Simulation summary

MACE-MPA-0 (machine-learned potential) gives LaLuO3 (lanthanum lutetium oxide) (space group P3m1, trigonal) (-1.2% (0001) biaxial strain) a total energy per atom referenced to zero strain of 3.336 meV/atom and an average in-plane stress (σ_xx + σ_yy)/2 (tensile > 0) of -3.102 GPa.